Computed values

Formula; Case; Functional; Remark; C-H distance in the transition state (breaking bond) [Å]; Magnitude of the transition state's imaginary frequency (rigid slab) [cm-1]; Net Bader charge on the adsorbate in the transition state [e]
reaction Ru(acac)2(CO)2* → Ru(CH3C(O)CHC(CH2)O)(acac)(CO)2* + H* on Ru(0001) precovered with 13.2 Al per nm²; 1.59 nm² cell, acac: acetylacetonate; rev-vdW-DF2; "the surface itself rearranges; the search may have missed a lower arrangement of the layer"; 1.67; 752; -4.71